formula	symmetry	case	theory	remark	result
H–Si(110) (one Si–H bond per surface Si)	-	gain peak (mostly the antisymmetric C-H stretch of CH3 bonded to Si) in the infrared difference spectrum (after less before, reacting groups only, field normal to the surface, 20 cm-1 line width) of the step Si-H* + SiMe3(NMe2) → Si-SiMe3* + HNMe2, computational cell 1.3 nm² in area	r2SCAN+rVV10	not checked against measurements; the product may have lower forms	infrared intensity gained (per cell, as that of one line of the same height) 13 km/mol
Si–O bond cleavage of SiH(CH₃)₂–OSiH₃ by HF together with H₃O⁺ in aqueous solution (cluster model of a silylated oxide or low-k dielectric film)	-	direct mechanism with no adduct intermediate, 3 additional explicit waters, preformed etchant complex at 1 mol/L	ωB97M-V/SMD//B3LYP-D4	this method missed its lab check	Gibbs energy barrier at 25 °C (largest rise from the reactants or any minimum reached first) 70.7 kJ/mol; log10 of the Eyring rate per bond in s⁻¹ (25 °C, 1 mol/L of preassociated etchant) 0.4
Ge(111) with a monolayer of H (one on each outermost Ge atom)	-	etch step (*Ge)Ge(OH)3 + HCl(g) → *GeH + GeCl(OH)3(g) (HCl breaking the last Ge-Ge back bond), simulation box with 1.25 nm² in-plane area	HSE06-D3(BJ)//r2SCAN+rVV10	its k-points omit Γ, so the gap may be too wide	theoretical gap of the thin slab with its surface states (before the step) 1.82 eV; highest occupied level of the slab (before the step, relative to vacuum) -5.00 eV; lowest unoccupied level of the slab (before the step, relative to vacuum) -3.18 eV; theoretical gap of the thin slab with its surface states (at the transition state) 1.82 eV; theoretical gap of the thin slab with its surface states (after the step, with any gaseous product gone) 1.82 eV; highest occupied level of the slab (after the step, with any gaseous product gone, relative to vacuum) -4.87 eV
gas-phase protolysis Pt(CH3)3Cp + PH3 → Pt(CH3)2(PH2)Cp + CH4	-	-	ωB97X-D3(BJ)	-	Pt-C distance (reacting bond in the first reactant) 2.05 Å; Pt-C Mayer bond order (reacting bond in the first reactant) 0.94; Hirshfeld charge on the Pt in the first reactant 0.49 e; H-P distance (reacting bond in the second reactant) 1.42 Å; H-P Mayer bond order (reacting bond in the second reactant) 0.98
h-BN	P63/mmc	N on B's site next to O on N's site, at the measured lattice, charge -1	r2SCAN meta-GGA	such values missed their lab check	initial-state N 1s binding-energy shift from the perfect crystal (one atom 1.2 Å from the defect's centre) -1.51 eV; initial-state N 1s binding-energy shift from the perfect crystal (mean over 2 atoms 1.9 Å from the defect's centre) -0.64 eV; initial-state N 1s binding-energy shift from the perfect crystal (one atom 2.5 Å from the defect's centre) -0.72 eV; initial-state N 1s binding-energy shift from the perfect crystal (one atom 2.6 Å from the defect's centre) -0.74 eV; initial-state N 1s binding-energy shift from the perfect crystal (mean over 2 atoms 3.2 Å from the defect's centre) -0.78 eV; initial-state N 1s binding-energy shift from the perfect crystal (one atom 3.5 Å from the defect's centre) -1.07 eV
theta-alumina	-	nitrogen-nitrogen pair (N_O–N_O), charge +1, spin 1/2, on the O site with 3 Al at a mean 1.79 Å and the O site with 3 Al at a mean 1.79 Å, about C2h symmetry, nucleus: O with 3 Al at 1.73 to 1.91 Å, 3.22 Å from the atom with the most spin, mean of 4 alike	PBEsol on HSE06 geometries	this charge is never the stable one	isotropic ¹⁷O hyperfine coupling a -0.29 MHz; axial ¹⁷O hyperfine coupling b (A∥ = a + 2b) -0.88 MHz; quadrupole coupling eQVzz/h of ¹⁷O 2.99 MHz; net spin on the atom (in its Voronoi cell) 0.004 electrons
oxygen vacancy with incorporated sulfur near the interface between amorphous Al₂O₃ and the amorphous InGaZnO₄ beneath it	-	distance from interface 1 into the amorphous InGaZnO₄: 0.2 Å	HSE06 hybrid DFT	one site in one model; a lower structure may be missing; the passivant doesn't stay bonded at the defect; includes a wider rearrangement of the stack; an unsure charge correction; its depth differs with its charge; not checked against measurements	passivation reaction energy (negative if exothermic) exchanging atoms with orthorhombic S8 (Fermi level at mid-gap of amorphous InGaZnO4) -2.58 eV; passivation reaction energy (negative if exothermic) from H2S, releasing H2 (Fermi level at mid-gap of amorphous InGaZnO4) -2.16 eV
a-In-Zn-O (cation ratio In:Zn = 2:1)	-	O atom (bonded to 3 In; to 4 In without the defect; 2.35 Å from the defect) at an O vacancy holding two H (charge 0; as two H on metals; the missing O was bonded to 4 In; nearest metals In at 2.1 Å, In at 2.3 Å, In at 2.4 Å, In at 2.8 Å and Zn at 3.7 Å)	HSE06 on r2SCAN geometries	such values missed their lab check; a learned potential made the glass	quadrupole coupling C_Q of ¹⁷O 5.69 MHz
the reaction (CH3)2NNH2* → CH3N(CH2)NH2* + H* on Mo(110) precovered with 10.7 O per nm²	-	1.12 nm² cell	harmonic transition-state theory on optB88-vdW//rev-vdW-DF2	the same calculation in rev-vdW-DF2 missed its lab check on clean surfaces' barriers; the layer has a lower arrangement that the search missed; the barrier may be too high, as the path starts above the reactants' lowest state; the layer rearranges into a higher form than its reference, and a lower one may exist; any barrier to entering the layer is left out; may be too fast, as any rise to the separated fragments isn't counted	log10 of the reaction probability per collision from the gas (300 °C, if the layer doesn't block it) -2.3
hydroxylated monoclinic HfO₂(1̄11) slab carrying 2.3 terminal OH groups, 2.3 bridging OH groups and 2.3 H₂O molecules per square nanometer of surface	-	surface Hf atom (bonded to 6 O, and to C of the adsorbate; 2.0 Å below the adsorbate-free surface's top heavy atom) beside intact adsorbed hexafluoroacetylacetone (enol), adsorbate coverage of 0.76 per nm²	PBEsol ΔSCF on r2SCAN+rVV10 geometries	its lab check passed, but had no case like this; its calibration, in a metal, may not carry over; at best metastable, as a reacted form is lower; a bond of the surface opens; less sure for a transition metal in a compound	core-level Hf 4f7/2 binding energy (from the vacuum level of the adsorbate-free surface, calibrated to one measured line) 20.59 eV
Cl transfer to the surface (SiCl₄* → SiCl₃* + Cl*) on the Si-terminated Mo₃Si(110) slab with a preadsorbed C layer of 8.9 atoms nm⁻²	-	slab area 1.35 × 10⁻¹⁴ cm² per cell	r2SCAN+rVV10//rev-vdW-DF2	the same calculation in rev-vdW-DF2 missed its lab check on clean surfaces' barriers; the surface itself rearranges; may include a further rebuilding of the surface; a lower path may have been missed	activation barrier from the adsorbed reactant 0.62 eV; energy of the transition state relative to the gas-phase reactant 0.13 eV
reaction AlI3* → AlI2* + I* on Al-terminated θ-CuAl2(001) precovered with 3.8 (Cp) per nm²	-	slab area 1.83 × 10⁻¹⁴ cm² per cell	r2SCAN+rVV10//rev-vdW-DF2	the same calculation in rev-vdW-DF2 missed its lab check on clean surfaces' barriers; the search may have missed a lower arrangement of the layer; no saddle, and the path may rise further	energy of the proposed path's top relative to the gas-phase reactant 0.40 eV
gas-phase addition pathway from WO₂Cl₂ + HBr to WO(OH)BrCl₂	-	-	ωB97X-D3(BJ)	-	Hirshfeld charge on the W in the product 0.72 e
Mn substituting for Al at the Σ7 (321)[-111] symmetric tilt grain boundary in CsCl-type RuAl	-	1.0 solute atoms per nm²	r2SCAN meta-GGA	not checked against measurements; the solute's site lies off the boundary plane	segregation energy from the same sort of site in bulk RuAl (negative if bound) (most stable site) -0.04 eV
Ir(111), with a quarter layer of O in fcc hollows (2×2)	-	C atom (in C4H12N2Si; bonded to 3 H and N; one of 4 alike) of reacted SiH2(NMe2)2 (split into C4H12N2Si (on Ir and O), H (on O) and H (on Ir)), coverage 0.98 per nm²	r2SCAN on r2SCAN+rVV10 geometries	other products may be lower	Bader charge of C (ground state) 0.38 e; range of the initial-state C 1s shifts over the like atoms (highest less lowest) 0.41 eV
bare Ag(111) substrate	-	ordered monolayer of the phosphonic acid C11H25O3P (R-PO(OH)2 → RPO3H* + ½ H2, R = undecyl), Γ = 3.47 molecules nm⁻², 1/cell	rev-vdW-DF2	not checked against measurements	reaction energy per molecule (from the uncoated surface and the gas, negative if favourable) -1.89 eV; reaction energy per area (from the uncoated surface and the gas, negative if favourable) -6.6 eV/nm²; work function of the uncoated surface 4.81 eV